- gas-phase dissociation c-C3F6O → C3F5O (SMILES FC(F)(F)[C]1OC1(F)F) + F, parent molecule: hexafluoropropylene oxide: B2GP-PLYP-D3(BJ)//ωB97X-D3(BJ) (remark: not checked against measurements) bond dissociation energy D_0 4.95 eV
- MoBr(CO)<sub>2</sub>(g) dissociating to MoBr(CO)(g) and CO(g): r2SCAN-D4//ωB97X-D3(BJ) (remark: not checked against measurements; a ground state's spin is unsure) bond dissociation energy D_0 1.54 eV
- LuI<sub>2</sub> + I channel of gas-phase LuI<sub>3</sub> dissociation: B2GP-PLYP-D3(BJ)//ωB97X-D3(BJ) (remark: not checked against measurements) bond dissociation energy D_0 3.82 eV
- WF<sub>3</sub> + F channel of gas-phase WF<sub>4</sub> dissociation: PBE0-D3(BJ)//ωB97X-D3(BJ) (remark: not checked against measurements; a ground state's spin is unsure) bond dissociation energy D_0 5.20 eV
- gas-phase dissociation ZnH(iPr) → ZnH + iPr: CCSD(T)//ωB97X-D3(BJ) (remark: not checked against measurements) bond dissociation energy D_0 2.86 eV
- gas-phase dissociation InCl(NMe2) → InCl + NMe2: B2GP-PLYP-D3(BJ)//ωB97X-D3(BJ) (remark: not checked against measurements) bond dissociation energy D_0 0.53 eV
- the gas-phase dissociation SiF2(SH) → SiF(SH) + F: r2SCAN-D4//ωB97X-D3(BJ) (remark: not checked against measurements) bond dissociation energy D_0 4.87 eV
- gas-phase dissociation Hf(OMe)4(NCMe) → Hf(OMe)4 + MeCN, NCMe: acetonitrile: PBE0-D3(BJ)//ωB97X-D3(BJ) (remark: not checked against measurements) bond dissociation energy D_0 0.28 eV
- the gas-phase dissociation Al(NH2)3 → Al(NH2)2 + NH2: PBE0-D3(BJ)//ωB97X-D3(BJ) (remark: not checked against measurements) bond dissociation energy D_0 4.38 eV
- the gas-phase dissociation Al(O)H → AlH + O: CCSD(T)//ωB97X-D3(BJ) (remark: not checked against measurements) bond dissociation energy D_0 5.21 eV
- the gas-phase dissociation Cu(acac)(SMe2) → Cu(SMe2) + acac, acac: acetylacetonato: B2GP-PLYP-D3(BJ)//ωB97X-D3(BJ) (remark: not checked against measurements) bond dissociation energy D_0 4.37 eV
- gas-phase dissociation AlF3(OMe2) → AlF2(OMe2) + F: r2SCAN-D4//ωB97X-D3(BJ) (remark: not checked against measurements) bond dissociation energy D_0 6.98 eV
- gas-phase dissociation Al(vinyl) → Al + C2H3: PBE0-D3(BJ)//ωB97X-D3(BJ) (remark: not checked against measurements) bond dissociation energy D_0 3.29 eV
- gas-phase dissociation Ru(allyl)Cl(CO)2 → Ru(allyl)(CO)2 + Cl: B2GP-PLYP-D3(BJ)//ωB97X-D3(BJ) (remark: not checked against measurements) bond dissociation energy D_0 3.17 eV
- the gas-phase dissociation AsH(NMe2) → As(NMe2) + H: CCSD(T)//ωB97X-D3(BJ) (remark: not checked against measurements; a ground state's spin is unsure) bond dissociation energy D_0 2.91 eV
- gas-phase dissociation Ni(OH)(Me-amd) → Ni(Me-amd) + OH, Me-amd: N,N'-dimethylacetamidinato: r2SCAN-D4//ωB97X-D3(BJ) (remark: not checked against measurements) bond dissociation energy D_0 4.11 eV
- gas-phase dissociation CoCp(CNMe) → Co(CNMe) + Cp, CNMe: methyl isocyanide: B2GP-PLYP-D3(BJ)//ωB97X-D3(BJ) (remark: not checked against measurements) bond dissociation energy D_0 4.08 eV
- gas-phase dissociation Pd(allyl)(OH) → Pd(OH) + allyl: PBE0-D3(BJ)//ωB97X-D3(BJ) (remark: not checked against measurements) bond dissociation energy D_0 2.68 eV
- gas-phase dissociation SiMe3(tBu) → SiMe2(tBu) + CH3: ωB97M-V//ωB97X-D3(BJ) (remark: not checked against measurements) bond dissociation energy D_0 4.03 eV
- gas-phase dissociation Ta(NtBu)F2 → Ta(NtBu)F + F: PBE0-D3(BJ)//ωB97X-D3(BJ) (remark: not checked against measurements) bond dissociation energy D_0 6.54 eV
- ZrF<sub>3</sub> + H channel of gas-phase ZrHF<sub>3</sub> dissociation: CCSD(T)//ωB97X-D3(BJ) (remark: not checked against measurements) bond dissociation energy D_0 3.15 eV
- Co(SiCl<sub>3</sub>)(CO)<sub>3</sub>(g) dissociating to Co(SiCl<sub>3</sub>)(CO)<sub>2</sub>(g) and CO(g): ωB97M-V//ωB97X-D3(BJ) (remark: not checked against measurements; far from the other functionals; the double hybrid and the other functionals disagree; a ground state's spin is unsure) bond dissociation energy D_0 1.05 eV
- gas-phase dissociation ReO(OMe) → Re(OMe) + O: CCSD(T)//ωB97X-D3(BJ) (remark: not checked against measurements; some of this molecule's thresholds have a large triples correction) bond dissociation energy D_0 7.04 eV
- the gas-phase dissociation BCl2(OSiMe3) → BCl2 + OSiMe3: B2GP-PLYP-D3(BJ)//ωB97X-D3(BJ) (remark: not checked against measurements) bond dissociation energy D_0 6.53 eV
- gas-phase dissociation InCl2(OSiMe3) → InCl(OSiMe3) + Cl: r2SCAN-D4//ωB97X-D3(BJ) (remark: not checked against measurements) bond dissociation energy D_0 3.69 eV
- the gas-phase dissociation H2O → OH + H: ωB97M-V//ωB97X-D3(BJ) (remark: not checked against measurements) bond dissociation energy D_0 4.99 eV
- the gas-phase dissociation Hf(MeCp)(NMe2) → Hf(NMe2) + MeCp: ωB97M-V//ωB97X-D3(BJ) (remark: not checked against measurements; a ground state's spin is unsure; spin-contaminated) bond dissociation energy D_0 4.13 eV
- AsF<sub>2</sub> + O channel of gas-phase AsOF<sub>2</sub> dissociation: ωB97M-V//ωB97X-D3(BJ) (remark: not checked against measurements) bond dissociation energy D_0 3.32 eV
- gas-phase dissociation SbCl2(OEt) → SbCl(OEt) + Cl: r2SCAN-D4//ωB97X-D3(BJ) (remark: not checked against measurements) bond dissociation energy D_0 3.58 eV
- C<sub>2</sub>HF<sub>5</sub>(g) dissociating to CF<sub>3</sub>(g) and CHF<sub>2</sub>(g), parent molecule: pentafluoroethane: ωB97M-V//ωB97X-D3(BJ) (remark: not checked against measurements) bond dissociation energy D_0 4.13 eV
- gas-phase dissociation SnEtCl → SnEt + Cl: r2SCAN-D4//ωB97X-D3(BJ) (remark: not checked against measurements) bond dissociation energy D_0 4.02 eV
- WF<sub>5</sub>(NCO)(g) dissociating to WF<sub>5</sub>(g) and NCO(g): B2GP-PLYP-D3(BJ)//ωB97X-D3(BJ) (remark: not checked against measurements) bond dissociation energy D_0 3.95 eV